Q: What does HLE16 give for B<sub>8</sub>P<sub>6</sub>SbAs in #38?
A: The average ε<sub>∞</sub> is 8.944 and the long-wavelength refractive index n<sub>∞</sub> averaged over polarisation directions is 2.991.

Task: estimate the DFT (PBEsol) result for BaPbZr<sub>2</sub>O<sub>6</sub> in #44.
Answer: average ε<sub>∞</sub> 5.524 and long-wavelength refractive index n<sub>∞</sub> averaged over polarisation directions 2.350

Q: What does DFT (PBEsol) give for MgGaAlSe<sub>2</sub>Te<sub>2</sub> in #1?
A: The average ε<sub>∞</sub> is 7.420 and the long-wavelength refractive index n<sub>∞</sub> averaged over polarisation directions is 2.724.

Task: estimate the DFT (r2SCAN) result for ThPbI<sub>6</sub> in #163.
Answer: average ε<sub>∞</sub> 4.958 and long-wavelength refractive index n<sub>∞</sub> averaged over polarisation directions 2.227

Task: estimate the SOGGA result for ScBiTe<sub>3</sub> in #160 (remark: doubtful).
Answer: average ε<sub>∞</sub> 17.98 and long-wavelength refractive index n<sub>∞</sub> averaged over polarisation directions 4.240

Task: estimate the DFT (PBEsol) result for B<sub>12</sub>SbP in #160.
Answer: average ε<sub>∞</sub> 7.952, long-wavelength refractive index n<sub>∞</sub> averaged over polarisation directions 2.820 and optical birefringence (extraordinary minus ordinary) 0.018

Task: estimate the DFT (PBEsol) result for Ba<sub>2</sub>PdSe in #166 (remark: doubtful).
Answer: average ε<sub>∞</sub> 9.290 and long-wavelength refractive index n<sub>∞</sub> averaged over polarisation directions 3.048

Task: estimate the DFT (PBEsol) result for ZnCdO4 in P21/c.
Answer: average ε<sub>∞</sub> 4.443 and long-wavelength refractive index n<sub>∞</sub> averaged over polarisation directions 2.108